We ran r²SCAN+rVV10 on ZrTe2 (P63mc) (+3.6% uniaxial strain along [11-20]) and found that its calculated electronic band gap is 0.0 eV.
We ran DFT (PBEsol) on CsK2MnSe4 (#121) (spins 120° spiral) and found that its highest spin magnetic moment among all atomic sites is 1.888 μ_B and its E − E(FM start) is -4.027 meV per Mn atom.
When CdInBiTe (#160) is calculated with hybrid DFT (HSE06), the cell volume per atom is 37 Å^3/atom.
When cubic BaZrO3 (Pm-3m) (-1% biaxial strain in the (110) plane) is calculated with TM (remark: doubtful), the reciprocal of the direction-averaged inverse hole effective mass is 1.242 m_0.